r2SCAN run on Co diffusion along the Σ19 (331)[1-10] symmetric tilt grain boundary in fcc Cu (remark: this method missed its lab check) finished: E_segr vs the solute in its ground-state site in bulk Cu (<0 = bound) = -0.01 eV